Simulation summary

At the HSE06 ΔSCF on r2SCAN+rVV10 geometries level, an Al atom (in C2H6Al; bonded to 2 C, and to 2 O of the surface) of reacted AlMe3 (split into C2H6Al (on O) and CH3 (on Al)) on Al$_2$O$_3$ (amorphous, 7.2 surface OH per nm²) (adsorbed at an areal density of 0.90/nm²) (remark: its lab check passed, but had no case like this; one small patch, and a learned potential made the glass; the surface is metastable, as it has a lower form; other products may be lower) shows a ΔE$_B$(Al 2p3/2) relative to the substrate line of -0.84 eV.
According to RPBE ΔSCF on r2SCAN+rVV10 geometries, an Al atom (bonded to 3 C, and to 2 Ru and Al of the surface) of intact adsorbed AlMe3 on pristine RuAl (110) facet (adsorbed at an areal density of 1.00/nm²) (remark: not checked against measurements) has a core-level Al 2p3/2 binding-energy shift (relative to Al bonded to 3 C in gaseous AlMe3, after adding the adsorbate-free surface's work function) of -1.91 eV.
At the PBEsol ΔSCF on r2SCAN+rVV10 geometries level, a surface Al atom (bonded to 6 Ni and 4 Al, and to O of the adsorbate; level with the adsorbate-free surface's top heavy atom; one of 2 alike) beside intact adsorbed acetone on bare NiAl(110) (coverage 1.08 per nm²) (remark: its lab check passed, but had no case like this) shows a ΔE$_B$(Al 2p3/2) relative to the substrate line of 0.42 eV.